We ran HISS on Y replacing Si in low quartz (silica) (total spin moment of 1 μB in the 0 charge state and 0 μB in the -1 charge state) (remark: it has rearranged away from the named sites; one vibration describes it poorly; the carrier changes its orbital on the way; from an extrapolated curve; such barriers missed their lab check, and real ones can be far lower) and found that its classical capture barrier from the configuration-coordinate curves (hole capture at charge -1) is 0.18 eV.

We ran transition-state theory on ωB97M-V//r2SCAN+rVV10 on the reaction Mo(CO)6 → MoC6O6(NH2)* (in which the surface's Si-N bond parts, with what it took from the surface in brackets) at a full inhibitor layer of acetylacetone (enol) (bound by Hacac + NH2* → C5H7O2* + NH3; 3.4 per nm²) on amorphous Si3N4 with 4.3 NH2 and 4.3 NH per nm² (1.16 nm² cell, gas at 10 Pa) (remark: not checked against measurements; from a constrained structure, not a true saddle; its edge-sharing tetrahedra may be unusually reactive; one patch of a glass that a learned potential made; the final products' energy is unknown; the slab has a lower form; with estimated vibrations) and found that its log10 of the net rate per site in s⁻¹, ignoring competing reactions (150 °C) is -48.4, its log10 of the net rate per site in s⁻¹, ignoring competing reactions (250 °C) is -39.2 and its log10 of the net rate per site in s⁻¹, ignoring competing reactions (350 °C) is -33.0.

When Cu replacing Hf in ordered Hf0.5Zr0.5O2 (Pc) (polar orthorhombic phase, Hf and Zr in alternate (001) planes, charge -3, atom: Zr with 7 O at 2.06 to 2.28 Å, 3.2 Å from the defect) is calculated with DFT (r2SCAN), the Bader charge of Zr (ground state) is 2.64 e and the change in the Bader charge of Zr (from the perfect crystal) is -0.04 e.

We ran transition-state theory on optB88-vdW//r2SCAN+rVV10 on the reaction [C6H5S]* + Mo(CO)6 → [C6H5S]Mo(CO)5* + CO at a full inhibitor layer of benzenethiol (bound by PhSH + OH* → C6H5S* + H2O; 2.7 per nm²) on amorphous Al2O3 film surface with an areal OH density of 7.2/nm² (at a gas pressure of 10 Pa, in a 1.11 nm² simulation cell) (remark: not checked against measurements; from a constrained structure, not a true saddle; one patch of a glass that a learned potential made; the slab has a lower form; with estimated vibrations) and found that its log10 of the net rate per site in s⁻¹, ignoring competing reactions (150 °C) is -4.6, its log10 of the net rate per site in s⁻¹, ignoring competing reactions (250 °C) is -3.7 and its log10 of the net rate per site in s⁻¹, ignoring competing reactions (350 °C) is -3.2.

When the reaction C4H12NOSi* + H2 → C4H13NOSi + H* at a full inhibitor layer of bis(dimethylamino)dimethylsilane (bound by SiMe2(NMe2)2 + H* → SiC4H12N* + C2H7N; 3.1 per nm²) on amorphous Ta2O5 film surface with an areal OH density of 4.7/nm² (at a gas pressure of 10 Pa, in a 1.27 nm² simulation cell) is calculated with transition-state theory on ωB97M-V//r2SCAN+rVV10 (remark: r2SCAN+rVV10 missed its lab check on layers' densities and losses; one patch of a glass that a learned potential made; the slab has a lower form; with estimated vibrations), the Arrhenius activation energy of desorption of the gaseous product (250 °C) is 0.95 eV and the log10 of the rate constant of desorption of the gaseous product in s⁻¹ (250 °C) is 10.3.

When the dissociation of adsorbed Al(CH3)ClI into adsorbed AlClI and CH3 on the Al-terminated Al3Ta(110) surface is calculated with RPBE//rev-vdW-DF2 (remark: this method puts whole depositions too far uphill), the reaction energy (each species adsorbed separately) is 0.45 eV.

When interstitial P in gallium phosphide (charge 0, spin 1/2, about Cs symmetry, nucleus: P with 1 P at 2.10 Å and 1 Ga at 2.24 Å, part of the defect and with the most spin) is calculated with hybrid DFT (HSE06) (remark: the isotropic part lacks core polarization), the isotropic ³¹P hyperfine coupling a is 67.0 MHz and the axial ³¹P hyperfine coupling b (A∥ = a + 2b) is 195 MHz.

We ran ωB97M-V//ωB97X-D3(BJ) on the gas-phase dissociation ZrCl2(OMe)⁻ → ZrCl(OMe)⁻ + Cl (remark: not checked against measurements) and found that its dissociation energy at 0 K is 5.24 eV.

When Mg replacing Zn complexed with interstitial O in IGZO (P2/m) (Ga and Zn ordered in rows, charge +1, spin 1/2, about Cs symmetry, nucleus: O with 1 O at 1.33 Å, 1 Mg at 2.12 Å and 1 In at 2.23 Å, part of the defect and with the most spin, mean of 2 alike) is calculated with PBEsol on HSE06 geometries, the isotropic ¹⁷O hyperfine coupling a is -18.1 MHz, the axial ¹⁷O hyperfine coupling b (A∥ = a + 2b) is -69.3 MHz and the net spin on the atom (in its Voronoi cell) is 0.397 electrons.

We ran hybrid DFT (HSE06) on T1-pentamolybdenum trisilicide (remark: not checked against measurements) and found that its product ρλ of resistivity and mean free path (constant mean free path, along a) is 16.3 ×10⁻¹⁶ Ω m², its product ρλ of resistivity and mean free path (constant mean free path, along c) is 19.6 ×10⁻¹⁶ Ω m² and its product ρλ of resistivity and mean free path (constant mean free path, averaged over directions) is 17.2 ×10⁻¹⁶ Ω m².

When Ir(acac)(CO)2 adsorbed on Ir(111) precovered with 2.5 acac per nm² (1.61 nm² cell, acac: acetylacetonate) is calculated with RPBE//rev-vdW-DF2 (remark: the same calculation in rev-vdW-DF2 missed its lab check on clean surfaces), the adsorption energy (negative if bound) is 1.49 eV and the change in adsorption energy from the clean surface (positive if weaker) is 2.45 eV.

When a Si atom (in Cl2HSi; bonded to H and 2 Cl, and to Si of the surface) of reacted SiHCl3 (split into Cl2HSi (on Ni and Si) and Cl (on Si)) on bare (010) surface of NiSi (space group Pnma, b < a and b < c) (coverage 0.89 × 10¹⁴ cm⁻²) is calculated with RPBE ΔSCF on r2SCAN+rVV10 geometries (remark: not checked against measurements; the thin slab distorts; the surface is metastable, as it has a lower form; other products may be lower), the core-level Si 2p3/2 binding-energy shift (relative to Si bonded to H and 3 Cl in gaseous SiHCl3, after adding the adsorbate-free surface's work function) is -3.44 eV.